Ni3N (nickel nitride) in P6_322 by PBEsol (remark: without LO-TO splitting) => highest zone-center phonon frequency 638 cm⁻¹
TlPSSe2 in Immm by B3PW91 (remark: without LO-TO splitting) => highest zone-center phonon frequency 525 cm⁻¹
Ag2HgO4 in I4_1/a by PBEsol (remark: without LO-TO splitting) => highest zone-center phonon frequency 606 cm⁻¹
HfPtO4 in I4_1md by r²SCAN (remark: without LO-TO splitting) => highest zone-center phonon frequency 784 cm⁻¹
GaVO4 (gallium vanadate) in F-43m by r²SCAN (remark: without LO-TO splitting) => highest zone-center phonon frequency 1043 cm⁻¹
MgY2Sc in P4/mmm by HSE06 (remark: without LO-TO splitting) => highest zone-center phonon frequency 211 cm⁻¹
MnCoGa in I4mm by PBEsol (remark: without LO-TO splitting) => highest zone-center phonon frequency 274 cm⁻¹
Mg3Hg2ZnTe6 in P3m1 by r²SCAN (remark: without LO-TO splitting) => highest zone-center phonon frequency 280 cm⁻¹
Ag2ZnSiTe4 in I-4 by PBEsol (remark: without LO-TO splitting) => highest zone-center phonon frequency 331 cm⁻¹
D022 VNi3 by AM05 (remark: without LO-TO splitting) => highest zone-center phonon frequency 304 cm⁻¹
B11 TiAg in P4/nmm by r²SCAN (remark: without LO-TO splitting) => highest zone-center phonon frequency 301 cm⁻¹
Sr3Al2As4 in C2/c, at 0.5 GPa by r²SCAN (remark: without LO-TO splitting) => highest zone-center phonon frequency 350 cm⁻¹
MgYIr2In2 in P-3m1 by PBEsol (remark: without LO-TO splitting) => highest zone-center phonon frequency 268 cm⁻¹
Al3Ni2 in Immm, -1% biaxial strain in the (100) plane by PET-MAD-S 1.6 (machine-learned potential) (remark: without LO-TO splitting) => highest zone-center phonon frequency 383 cm⁻¹
Zr2Pt2S2Te5Se in Cm by PBEsol (remark: without LO-TO splitting) => highest zone-center phonon frequency 384 cm⁻¹
AgMnO2 in C2/m, +2% biaxial strain in the (100) plane, other dimensions held by PET-OMat-S (machine-learned potential) (remark: not the ground state; without LO-TO splitting) => highest zone-center phonon frequency 556 cm⁻¹
Ag4AuSn in C2, -3.6% uniaxial strain along [001] by PBEsol (remark: without LO-TO splitting) => highest zone-center phonon frequency 175 cm⁻¹
CaCdSn2O6 in Imm2, on the lattice of CaMgSn2O6 by PBEsol (remark: without LO-TO splitting) => highest zone-center phonon frequency 754 cm⁻¹
Cu2GaAlO4 in P-6m2 by r²SCAN (remark: without LO-TO splitting) => highest zone-center phonon frequency 844 cm⁻¹
HgZn4SeTe4 in Cm, -0.75% biaxial strain in the (001) plane by PBEsol (remark: without LO-TO splitting) => highest zone-center phonon frequency 210 cm⁻¹
YRe2Ga2C in P4/mmm, on the lattice of YMn2Ga2C by r²SCAN (remark: without LO-TO splitting) => highest zone-center phonon frequency 687 cm⁻¹
Rh4Bi4Se3S in R3, -0.8% uniaxial strain along [11-20] by PBEsol (remark: without LO-TO splitting) => highest zone-center phonon frequency 287 cm⁻¹
InGa4P3As2 in R3m by r²SCAN (remark: without LO-TO splitting) => highest zone-center phonon frequency 380 cm⁻¹
Mg3Zn3S2Te3Se in Cm, -1% uniaxial strain along [010] by r²SCAN (remark: without LO-TO splitting) => highest zone-center phonon frequency 333 cm⁻¹
ordered InP0.5As0.5 in I-42d by LDA (remark: without LO-TO splitting) => highest zone-center phonon frequency 326 cm⁻¹
CdMg2S2Se in R3m by PET-OMAD-S (machine-learned potential) (remark: without LO-TO splitting) => highest zone-center phonon frequency 330 cm⁻¹
MgZrPtAg in F-43m by PBEsol (remark: without LO-TO splitting) => highest zone-center phonon frequency 257 cm⁻¹
K2AuH5 in I4mm by PBEsol+D3 (remark: without LO-TO splitting) => highest zone-center phonon frequency 2023 cm⁻¹
CoSnCl5F in P1 by PET-OMat-S (machine-learned potential) (remark: without LO-TO splitting) => highest zone-center phonon frequency 372 cm⁻¹
SrGe2Br6 in C2/m by r²SCAN+rVV10 (remark: without LO-TO splitting) => highest zone-center phonon frequency 183 cm⁻¹
Cu2CaGeS4 in I-42m by PET-OMAD-S (machine-learned potential) (remark: without LO-TO splitting) => highest zone-center phonon frequency 387 cm⁻¹
LaAu2In2 in I4/mmm by PET-OMat-S (machine-learned potential) (remark: without LO-TO splitting) => highest zone-center phonon frequency 148 cm⁻¹